First-principles data

PdZrWSe6 [Cm] / r2SCAN+SOC / calculated band gap 0.00 eV
Heusler Rh2NiSn, (110) facet, 8.6 Å film / HSE06 / calculated band gap 0.00 eV
V4AuCuC2 [P-6m2], (11-20) facet, 5.8 Å film / HSE06 / calculated band gap 0.00 eV
Zn3CdGa2N2O4 [P1] / r2SCAN / calculated band gap 1.18 eV
IrPd2AgO6 [R3] / HISS+SOC (remark: doubtful) / calculated band gap 0.81 eV
Ni4Al, (001) film, about 7 Å thick, with Mo for the outermost Al / HSE06 / calculated band gap 0.00 eV
Mn8N [Fm-3m], (111) facet, 8.2 Å film / HSE06 / calculated band gap 0.00 eV
AuCu2Zn [Pmmm] / HSE06 / calculated band gap 0.00 eV